DFT results

Crystal, System, Theory, Remark, q_IAO(Si) in the ground state [e]
HfO₂/Si(001) interface, Si atom (bonded to 1 F at 1.61 Å and 3 Si at 2.34 to 2.40 Å; bonded to the added F; 0.7 Å into the Si from the interface) at a Si dangling bond (backed by three Si) with added F (charge 0; 0.1 Å into the amorphous HfO2 from the interface) in a stack, HSE06, one small model of the interface, 0.57
Si3N4 on Si(001), Si atom (bonded to 1 H at 1.43 Å and 3 N at 1.71 to 1.76 Å; bonded to the added H; 3.6 Å into the amorphous Si3N4 from the interface) at interstitial H (charge -1; 4.6 Å into the amorphous Si3N4 from the interface) in a stack, HSE06, one small model of the interface, 1.23
SiO₂ on a 4H-SiC(11̄00) substrate, Si atom (bonded to 3 C at 1.94 to 1.96 Å; 0.0 Å from the defect's centre; 0.2 Å into the 4H-SiC from the interface) at a Si dangling bond (backed by three C) (charge -1; 0.2 Å into the 4H-SiC from the interface) in a stack, HSE06, one small model of the interface, 0.33